First-principles data

Crystal  Case  Functional  Remark  Log10 of the rate of crossing the barrier in s⁻¹ (from the gas at 1 Torr, per free site, 25 °C)  Log10 of the rate of crossing the barrier in s⁻¹ (from the gas at 1 Torr, per free site, 250 °C)  Log10 of the rate of crossing the barrier in s⁻¹ (from the gas at 1 Torr, per free site, 600 °C)  Log10 of the rate constant of crossing the barrier in s⁻¹ (from the adsorbed state, 25 °C)
amorphous SiO2 with 4.1 OH per nm²  etch step (*O)2SiF(OH) + HF(g) → (*O)2SiF2 + H2O(g) (HF replacing OH), at a site where one Si atom starts bonded to F at 1.59, O at 1.59, O at 1.61, O at 1.63 Å, 1.45 nm² cell  transition-state theory on RPBE//r2SCAN+rVV10  r2SCAN+rVV10 missed its lab check on barriers; one patch of a glass that a learned potential made; one site of one small amorphous model; the reference surface relaxed to a lower form; the surface is metastable, as it has a lower form  -11.0  -5.4  -2.3  -3.7